Simulation summary

U4Co4GaAl [Pmmm]
functional: r²SCAN
computed E_g after H filling: 0.00 eV